Crystal, Symmetry, Case, Functional, Remark, Result
CrPd3Au, C2/c, -, r2SCAN, not the ground state, DOS within ~0.2 eV of EF 0.993 states/eV per atom; spin polarization near the Fermi level 59.02 %; maximum local spin moment 3.631 Bohr magnetons
ScAuZnAl, -, "film, in (110) orientation,, about 9 Å thick, with Cd for the outermost Zn", HISS+SOC, -, DOS within ~0.2 eV of EF 0.278 states/eV per atom
Ti2Nb5Mo, I4/mmm, -, HSE06, -, DOS within ~0.2 eV of EF 1.196 states/eV per atom
TiNbMoCo, Imm2, -, PBEsol, -, DOS within ~0.2 eV of EF 1.147 states/eV per atom; average Fermi velocity 2.839 10⁵ m/s; modulus of rigidity (Hill average) 64.24 GPa; VRH Young's modulus 174.3 GPa; Hill-averaged Poisson ratio 0.357; vL (polycrystal) 5.867 km s⁻¹
(110)-oriented Y2ZnIn surface, Fm-3m, 12.8 Å film, HSE06, doubtful, DOS within ~0.2 eV of EF 0.801 states/eV per atom
HfAuCuIn, F-43m, "(110) surface, 4.6 Å film", mTASK, -, DOS within ~0.2 eV of EF 0.521 states/eV per atom
(100)-oriented V7Sn surface, I4/mmm, 10.6 Å film, HSE06, -, DOS within ~0.2 eV of EF 0.781 states/eV per atom
(11-20)-oriented SrCuGe surface, P-6m2, 8.3 Å film, r2SCAN, -, DOS within ~0.2 eV of EF 0.828 states/eV per atom